Calculated properties

HSE06 predicts that yttrium-site lead in ThSi2-type yttrium disilicide [I4<sub>1</sub>/amd] (1 in every 10 substituted) has an electronic density of states near the Fermi level (within about 0.4 eV) of 0.338 states/eV per atom. BEEF-vdW gives a neutral zinc antisite on the phosphorus site in orthorhombic SrCaZnPAs [Cmc2<sub>1</sub>] (30-atom supercell, elemental reference states) (remark: doubtful: it includes the strain energy of another functional's geometry) a ΔE<sub>f</sub> of 3.24 eV. HSE06 gives a neutral platinum antisite on the silver site in tetragonal Zr<sub>4</sub>PtAg [P4/mmm] (24-atom host supercell) an electronic density of states near the Fermi level (within about 0.4 eV) of 0.492 states/eV per atom. HSE06 gives the (100) face of melilite-type Be<sub>2</sub>Y<sub>2</sub>SiO<sub>7</sub> (10.9 Å thin film) a nearest-neighbor distance averaged over all atoms of 1.688 angstrom, a film thickness (nucleus to nucleus) of 9.742 angstrom and a minimum nearest-neighbour distance of 1.497 angstrom. PBEsol+D3(BJ) predicts that the neutral cesium vacancy in monoclinic CsRbAgSb [P2<sub>1</sub>/m] (32-atom supercell, elemental reference states) (remark: doubtful: it includes the strain energy of another functional's geometry) has a ΔE<sub>f</sub> of 2.04 eV. PBEsol+DMFT gives tetragonal FeCoPd<sub>2</sub>P<sub>2</sub> [P-4m2] a maximum long-time d-shell magnetic moment in the paramagnetic phase of 0.275 μ_B, a largest equal-time local magnetic moment of any d shell of 1.671 μ_B and an effective mass enhancement of 1.289. PBEsol predicts that the (101) face of tetragonal Hf<sub>8</sub>Al [I4/mmm] (7.8 Å thin film) has a vacuum work function of 3.68 eV. r2SCAN predicts that a neutral hafnium antisite on the vanadium site in cubic HfZrV<sub>4</sub> [F-43m] (24-atom host supercell) has an average outward displacement of the defect's nearest neighbors of 0.188 angstrom and a maximum displacement of a host atom from its unrelaxed position of 0.207 angstrom. r2SCAN gives the neutral tellurium vacancy (site 2 of 2) in rhombohedral La<sub>4</sub>AsTe<sub>3</sub> [R-3m] (32-atom supercell, elemental reference states) a ΔE<sub>f</sub> of 4.41 eV. r2SCAN gives lanthanum-site potassium in cubic Mg<sub>2</sub>LaAg [F-43m] (1 in every 8 substituted) a lattice parameter along the a axis of 7.353 angstrom, an average distance from the dopant site to its 8 nearest neighbors of 3.203 angstrom and a relative change in volume per atom of 1.273 %. HSE06 predicts that tetragonal VRuGa [I4mm] has an electronic density of states near the Fermi level (within about 0.4 eV) of 0.363 states/eV per atom. PBEsol+D3(BJ) predicts that a neutral antimony antisite on the zinc site in trigonal Ca<sub>3</sub>Au<sub>2</sub>Zn<sub>2</sub>Sb<sub>4</sub> [P-3m1] (44-atom supercell, elemental reference states) (remark: doubtful: it includes the strain energy of another functional's geometry) has a ΔE<sub>f</sub> of 0.81 eV. r2SCAN predicts that a neutral silver antisite on the cobalt site in tetragonal Ti<sub>4</sub>CoAg [P4/mmm] (24-atom host supercell) (remark: doubtful) has a total magnetic moment per cell of 2.243 μ_B. r2SCAN gives the (11-20) face of hexagonal Nb<sub>2</sub>BAs [P6<sub>3</sub>/mmc] (6.7 Å thin film) a nearest-neighbor distance averaged over all atoms of 2.306 angstrom, a film thickness (nucleus to nucleus) of 5.584 angstrom and a minimum nearest-neighbour distance of 2.193 angstrom. HSE06 predicts that monoclinic K<sub>2</sub>I<sub>3</sub>Br [C2/m] has a calculated band gap of 2.77 eV. HSE06 predicts that the neutral mercury self-interstitial in rhombohedral CdHg<sub>6</sub>Te<sub>7</sub> [R3m] (42-atom host supercell) has a calculated HOMO-LUMO energy gap ΔE<sub>HL</sub> of 0.052 eV and a maximum atom-resolved spin moment of 0.000 μ_B.